First-principles data

optB88-vdW gives VMo3S7Se (space group Cm) (-3% strain along [001], no Poisson relaxation) a density of states within about 0.4 eV of the Fermi energy of 0.326 states/eV per atom. LAK predicts that Li3In2 (space group R-3m) has a density of states within about 0.2 eV of the Fermi energy of 0.191 states/eV per atom. LDA gives CrPt6Cu (space group Fm-3m) (remark: doubtful: it includes the strain energy of another functional's geometry) a ΔHf of -0.1 eV per atom. PBEsol gives Co3Pd (space group P-6m2) a ΔHf of 0.1 eV per atom. HSEsol gives HfTi7O16 (space group P1) (ε_[001] = -1%, uniaxial) a calculated bandgap energy of 3.8 eV. r²SCAN gives NbRuSi (space group P-62m) a ΔHf of -0.7 eV per atom. HSE06 predicts that NaScTe2 (space group R-3m) has a calculated minimum direct energy gap of 2.155 eV and a hole effective mass (harmonic mean over directions) of 0.293 m_e. rev-vdW-DF2 predicts that HgI (space group I4/mmm) (ε_biax = -3% in the (001) plane, all other strains zero) has a strain energy of 7.164 meV per atom and a mean in-plane stress σ∥ (positive = tensile) of -1.169 GPa. r2SCAN-L predicts that VCoSi (space group Pnma) (+3% (010) biaxial strain) has a density of states within about 0.4 eV of the Fermi energy of 0.734 states/eV per atom. HSE06 gives SrInAlS4 (space group P4/nbm) an electron effective mass of 0.34 m_e. MACE-MPA-0 (machine-learned potential) gives Mo2As2P (space group Cm) an aggregate shear-wave velocity VS of 2.845 km s⁻¹ and a θD from the mean sound velocity of 371.5 K. MACE-MPA-0 (machine-learned potential) predicts that CdZn3Se4 (space group I-42m) has a Hill-averaged shear modulus GH of 21.21 GPa, an E_Hill of 55.90 GPa, a C11 of 67.25 GPa, a C12 of 43.29 GPa, a C13 of 43.26 GPa and a C33 of 66.46 GPa.